[PBEsol on r2SCAN geometries] Ti2AlN [#194], Cr interstitial: magnetic moment on the Cr atom = 1.26 μ_B